* monoclinic HfO2 [P21/c], Ru at an interstitial site, charge +2, spin 1, about Ci symmetry, nucleus: Hf with 7 O at 2.03 to 2.23 Å, 3.8 Å from the atom with the most spin, mean of 2 alike: HSE06 hybrid DFT (remark: hardly checked against measurements for such a metal; the ground state is unsure; the isotropic part lacks core polarization) ¹⁷⁷Hf HFC principal value Aii (lowest in magnitude) 3.35 MHz, principal component of A(¹⁷⁷Hf) with the second-largest magnitude 3.43 MHz, largest-magnitude principal value of the ¹⁷⁷Hf hyperfine tensor 4.63 MHz
* HfZrO4 [Pc], C on O's site next to a vacancy of O, polar orthorhombic phase, Hf and Zr in alternate (001) planes, charge +1, spin 1/2, on the O site with 2 Hf and 2 Zr at a mean 2.19 Å and the O site with 2 Hf and 2 Zr at a mean 2.19 Å, about C1 symmetry, nucleus: Hf with 5 O at 2.04 to 2.20 Å and 1 C at 2.19 Å, 2.19 Å from the atom with the most spin: HSE06 hybrid DFT (remark: this charge is never the stable one; the isotropic part lacks core polarization) ¹⁷⁷Hf HFC principal value Aii (lowest in magnitude) -20.2 MHz, principal component of A(¹⁷⁷Hf) with the second-largest magnitude -22.5 MHz, largest-magnitude principal value of the ¹⁷⁷Hf hyperfine tensor -23.4 MHz